First-principles data

Bi₁₂ZrO₂₀ sillenite; r2SCANh; net moment: 0.0 μB/atom